First-principles data

formula  symmetry  case  method  remark  result
Ba₆O₅F  No. 12  chlorine dopant on an oxygen site (ClO) (site 3 of 3), site fraction 1/15  vdW-DF3-opt1  -  DOS within ~0.4 eV of E_F 0.223 states/eV per atom
Ni₃Pd₃Fe₅Mn  No. 8  neutral manganese on the nickel site (MnNi) (site 2 of 3), 36 atoms/cell  PBEsol  doubtful: the run may have ended in a false, metastable or unconverged electronic or spin state  DOS within ~0.4 eV of E_F 0.963 states/eV per atom; spin polarisation of the electronic states near the Fermi level -19.76 %; M_tot per cell 61.6 Bohr magnetons